At the PBE0-D3(BJ)//ωB97X-D3(BJ) level, the reactant complex of the gas-phase ligand exchange Al(CH3)2Cl + Al(N(CH3)2)3 → Al(N(CH3)2)(CH3)Cl + Al(N(CH3)2)2(CH3) (multiplicity: singlet) (remark: not checked against measurements) shows an enthalpy at 298 K relative to the separated reactants of -179.9 kJ/mol.
At the PBEsol at r²SCAN's lattice level, a complex of C at the O position and interstitial H (C_O–H_i) in hafnia [Pca21] (C1-symmetric defect at the 3-fold O site, q = +3) shows a bond length H-C (at the defect) of 1.113 Å.